Bi4GeTe7 [P-3m1, No. 164], n-type carriers / HSE06 with spin–orbit coupling / thermoelectric power (TEP) at 600 K with doping of 1e+18 per cubic centimetre 6 μV K⁻¹
ordered ZnSnSb1.5P0.5 [C2, No. 5] / r2SCAN+rVV10 / rms displacement of Sb along the a axis at 298 K 0.105 Å / square root of the b-axis mean-square displacement of Sb at 298 K 0.104 Å / rms thermal displacement of Sb atoms parallel to c at 298 K 0.103 Å / rms displacement of P along the a axis at 298 K 0.099 Å / square root of the b-axis mean-square displacement of P at 298 K 0.102 Å / rms thermal displacement of P atoms parallel to c at 298 K 0.101 Å
Au2AgPdLa4 [R-3m, No. 166], 197Au nuclear gamma resonance (NGR) spectrum / DFT (r2SCAN) / quadrupole splitting (QS) at the Au site 0.15 mm/s / zz component of the Au electric-field-gradient tensor in its principal axis system 1.41 ×10²¹ V/m² / Au-site field-gradient asymmetry parameter 0.00
quadruple perovskite Mn4Cu3CaO12 [Im-3, No. 204] / DFT (r2SCAN) / spin-wave stiffness constant D 150 meV Å² / exchange stiffness parameter 2.9 pJ/m
AuLi4NaO4 [C2/m, No. 12], 197Au nuclear gamma resonance (NGR) spectrum / DFT (r2SCAN) / quadrupole splitting (QS) at the Au site 1.95 mm/s / zz component of the Au electric-field-gradient tensor in its principal axis system 18.3 ×10²¹ V/m² / Au-site field-gradient asymmetry parameter 0.19
perovskite OsNaO3 / DFT (r2SCAN) / zz component of the Os electric-field-gradient tensor in its principal axis system -1.21 ×10²¹ V/m² / Os-site field-gradient asymmetry parameter 0.80
ordered Cs0.5Li0.5RuO4 [C2/m, No. 12] / DFT (r2SCAN) / spin-wave stiffness constant D 157 meV Å² / exchange stiffness parameter 0.60 pJ/m
ZnO [P63mc], Al on Zn's site, site 2b at 1/3 2/3 0.17, in the growth that favours it most / r2SCAN with HSE06 band edges (remark: further charges may be stable) / formation energy in the 0 charge state with the Fermi level at the valence band maximum 0.18 eV